Computed values

Crystal & System & Theory & Remark & Mean ICOHP of the intact back bonds to O before the modification (surface Sr bonded to 5 F of the added atoms) [eV] & Mean ICOHP of the intact back bonds to O after the modification (surface Sr bonded to 5 F of the added atoms) [eV] \\
\hline
SrO-terminated tetragonal SrTiO₃(001), initially clean, with 14.9 HF nm⁻² adsorbed & 1.21 nm² cell & r2SCAN+rVV10 & a rebuilt layer, which a real surface needn't reach; from a provisional projection & -0.59 & -0.47 \\